First-principles data

Sc-doped, O-deficient tetragonal HfO2 (P42/nmc) with Sc on 12.5% of cation sites and compensating vacancies on 3.12% of O sites, clamped to the polar phase's (001) plane at +2% biaxial strain, in its own lowest orientation, one quasi-random Hf28Sc4O62 cell by r²SCAN+rVV10 (remark: the tetragonal cell is distorted, and is tetragonal only on average) → mean Born effective charge of Sc 3.84 e, mean Born effective charge of Hf 5.09 e, mean Born effective charge of O -2.55 e
elementary step BHBr2* + * → BBr2* + H* on W(110) by RPBE//rev-vdW-DF2 → activation barrier from the adsorbed reactant 0.49 eV, energy of the transition state relative to the gas-phase reactant -1.30 eV
monoclinic ZnGaInO4 (P2/m, No. 10), Au_i, with its cations ordered, in the lowest form on its migration path by HSE06 (remark: depends on the cell's size; a rival form or path lies close; not checked against measurements) → lowest principal value of the elastic dipole (positive if it expands the crystal) (charge +1, Fermi level at the valence band top) 20.3 eV, middle principal value of the elastic dipole (positive if it expands the crystal) (charge +1, Fermi level at the valence band top) 31.2 eV, highest principal value of the elastic dipole (positive if it expands the crystal) (charge +1, Fermi level at the valence band top) 35.9 eV
bare Ru(0001), ordered monolayer of the phosphonic acid C12H24F3O3P (R-PO(OH)2 → RPO3H* + ½ H2, R = 12,12,12-trifluorododecyl), 3.97 molecules per nm², 1 per cell by rev-vdW-DF2 (remark: this kind of calculation missed its lab check) → monolayer thickness (from the uncoated surface's top atom to the molecules', not counting H) 15.2 Å
La-doped m-Hf0.5Zr0.5O2 (P21/c), 6.25 cat% La, with 1.56% compensating O vacancies, clamped to the polar phase's (111) plane at -3% biaxial strain, in its own lowest orientation, one quasi-random Hf15Zr15La2O63 cell by r²SCAN+rVV10 (remark: not checked against measurements) → mean static permittivity (at fixed strain) 20.2, static permittivity normal to the film (at fixed strain, with its long axis at about 55° to the film's normal, its twofold axis at about 55° to the film's normal and the normal within its acute angle) 21.0, mean optical permittivity 4.80, lowest principal static permittivity (at fixed strain) 16.1, middle principal static permittivity (at fixed strain) 20.6, highest principal static permittivity (at fixed strain) 24.0
Si substituting for Al at the Σ3 (112)[1-10] symmetric tilt grain boundary in L12 Al3Sc, one solute atom per 1.64 nm² by PBEsol (remark: not checked against measurements; the cut leaves faces that lie above the crystal's plain ones) → Rice-Wang change in the work of separation per solute atom (negative if embrittling) (solute at its most stable site on either fracture surface) -0.19 eV
bare copper(111), reaction HfI4 → HfI3* + I* at a full inhibitor layer of pyridine (bound by pyridine → C5H4N* + ½ H2; 4.7 per nm²), 1.48 nm² cell, gas at 10 Pa by transition-state theory on rev-vdW-DF2//r²SCAN+rVV10 (remark: not checked against measurements; the inhibitors move aside, over an unknown barrier; the product can fall back, so it assumes a further step that takes 1 s; with estimated vibrations) → log10 of the net rate per site in s⁻¹, ignoring competing reactions (150 °C) -19.7, log10 of the net rate per site in s⁻¹, ignoring competing reactions (250 °C) -18.5, log10 of the net rate per site in s⁻¹, ignoring competing reactions (350 °C) -17.7
the gas-phase reaction AuMe(OH2) → AuMe + H2O by ωB97M(2)//PBE0-D3(BJ) (remark: this method missed its lab check) → bond dissociation enthalpy at 298 K 72.2 kJ/mol
otherwise H-passivated Si(001)-2×1 surface, reaction GeCl4(g) → GeCl3* + Cl* (dissociative adsorption; GeCl3 goes to the Ge atom and Cl to the Si atom) at the two atoms of one dimer (bare Si and bare Ge), 2.36 nm² cell by transition-state theory on r²SCAN+rVV10 (remark: this method missed its lab check on barriers) → log10 of the rate of crossing the barrier in s⁻¹ (from the gas at 1 Torr, per free site, 400 °C) 3.5, log10 of the rate of crossing the barrier in s⁻¹ (from the gas at 1 Torr, per free site, 600 °C) 3.1, log10 of the rate of crossing the barrier in s⁻¹ (from the gas at 1 Torr, per free site, 800 °C) 2.9, log10 of the rate of crossing the barrier in s⁻¹ (from the gas at 1 Torr, per free site, 1000 °C) 2.8, log10 of the rate constant of crossing the barrier in s⁻¹ (from the adsorbed state, 400 °C) 11.6, log10 of the rate constant of crossing the barrier in s⁻¹ (from the adsorbed state, 600 °C) 11.8
orthorhombic Si2N2O (Cmc2_1, No. 36), V_N, charge 0, spin 1/2, about C1 symmetry, nucleus: Si with 1 O at 1.63 Å and 2 N at 1.72 to 1.75 Å, 3.22 Å from the atom with the most spin by PBEsol on HSE06 geometries (remark: a lower, rearranged state exists; the state is in doubt; the isotropic part lacks core polarization) → isotropic ²⁹Si hyperfine coupling a -343 MHz, axial ²⁹Si hyperfine coupling b (A∥ = a + 2b) -19.0 MHz
zb-AlN:Yb with Yb on 8.33% of cation sites, stress-free, one quasi-random Al44Yb4N48 cell by LDA (remark: not checked against measurements) → lattice constant a 4.403 Å
second transition state of Si-O bond breaking during aqueous etching of SiO2 with H2SO4 (modeled by the Si(OH)F2-OSiH3 cluster), 3 further explicit waters, etchant at 1 mol/L, its parts already together, associative path; at this point: H transfer by B3LYP-D4/C-PCM → Si-O distance (bond to the leaving group) 1.796 Å, magnitude of the imaginary frequency 512 cm-1